r2SCAN+U predicts that Co1 O7 Sr2 Zr2 (space group Cmcm) has a cell volume per atom of 15.3 Å^3/atom. r2SCAN+rVV10 gives KNbOI4 (space group C2) a cell volume per atom of 32.8 Å^3/atom.